Computed values

formula, system, theory, remark, energy of mixing from BeSiCS and ZnSiCS as such sheets [meV/atom]
Be₃ZnSi₄C₄S₄, freestanding sheet, DFT-PBE, doubtful: the cell and its end members may not have kept one structure, -2.629
BeZn₃Si₄C₄S₄, freestanding sheet, PBE+D3(BJ), doubtful: it includes the strain energy of another functional's geometry, -5.680